Computed values

Ni3InAl2 (P4/mmm, no. 123) | PET-OMat-S (machine-learned potential) | lowest q = 0 optical phonon frequency ν_opt (minus sign if imaginary) 97.81 1/cm
Ga3AlBP5 (R3m, no. 160), -1.5% uniaxial strain along [11-20] | PET-MAD-S 1.6+D3(BJ) (machine-learned potential) | elastic strain energy 1.962 meV atom⁻¹ | uniaxial tensile stress (negative in compression) -2.293 GPa